DFT results

Within DFT-PBE, L12 Fe3Ni (biaxially strained by -2.4% in the (111) plane) (remark: doubtful) is found to have a mean Fermi velocity of 2.478 10⁵ m/s.

Within DFT-PBE, Ge3Sc2Se3Te3 (#12) (uniaxial strain ∥ [001]: +0.8%) is found to have a volume of 26.3 Å³ per atom.